According to optB88-vdW, tetragonal Ti2FeKO6 [P4/mmm] has a net magnetic moment μ of 0.5 Bohr magnetons per atom. According to DFT (PBE), rhombohedral CrNaO2 [R-3m] has a net magnetic moment μ of 0.7 Bohr magnetons per atom. At the PBE+U level, NiCrAlO4 [Imma] shows a net magnetic moment μ of 0.0 Bohr magnetons per atom. At the SCAN level, tetragonal Mn2RbAsSe [I-4m2] (remark: not the ground state) shows a net magnetic moment μ of 1.8 Bohr magnetons per atom. According to rev-vdW-DF2, hexagonal ReWS4 [P-6m2] has a net magnetic moment μ of 0.1 Bohr magnetons per atom. At the DFT (PBE) level, VFeIrGe [F-43m] (on the lattice of VFeCoGe) shows a net magnetic moment μ of 0.5 Bohr magnetons per atom. At the DFT (PBE) level, tetragonal MnIrKAs2 [I-4m2] shows a net magnetic moment μ of 0.4 Bohr magnetons per atom. According to DFT (PBE), cubic CoHfSi [F-43m] has a net magnetic moment μ of 0.3 Bohr magnetons per atom. At the rev-vdW-DF2 level, WCrTe4 [P-6m2] (+1.2% biaxial strain in the (0001) plane) shows a net magnetic moment μ of 0.3 Bohr magnetons per atom. According to r2SCAN meta-GGA, triclinic RbS2VO7 [P1] has a net magnetic moment μ of 0.2 Bohr magnetons per atom. At the DFT (PBEsol) level, orthorhombic NiFeB2 [Amm2] (under uniaxial strain of +2% in the [010] direction) shows a net magnetic moment μ of 0.3 Bohr magnetons per atom. According to HSE06 hybrid DFT, rhombohedral CoFeCrScO6 [R3] has a net magnetic moment μ of 0.8 Bohr magnetons per atom. At the DFT (PBEsol) level, rhombohedral Co3GeSnS2 [R-3m] (FM) shows a net magnetic moment μ of 0.1 Bohr magnetons per atom. According to DFT (PBE), orthorhombic CuNi [Fdd2] has a net magnetic moment μ of 0.1 Bohr magnetons per atom. At the revTPSS level, rhombohedral Fe6LiGe3Si [R3m] (under uniaxial strain of -3.6% in the [0001] direction) shows a net magnetic moment μ of 1.0 Bohr magnetons per atom. At the r2SCAN meta-GGA level, tetragonal Ni3CoFe4 [I4/mmm] shows a net magnetic moment μ of 1.8 Bohr magnetons per atom.